First-principles data

| Compound | Space group | System | Functional | Work function [eV] |
|---|---|---|---|---|
| (112̄0)-oriented trigonal Hf₄CN₃ surface | P3̄m1 | 7.9 Å thin film | HSE06 | 3.87 |
| ErTiGe | - | (001)-cut slab, approximately 8 Å thick | PBEsol | 2.89 |
| (100)-oriented tetragonal MoCo₃Ni₄ surface | I4/mmm | 8.7 Å thin film | r2SCAN | 4.56 |
| Sc4RhNi2 | R-3m | (0001) surface, 21.6 Å film | HSE06 | 2.73 |